Calculated properties

orthorhombic Au4PbSiP4 (Amm2); WC (remark: doubtful: it includes the strain energy of another functional's geometry); formation energy referenced to the Cmcm phases of Au2PbP2 and Au2SiP2: -14.25 meV per atom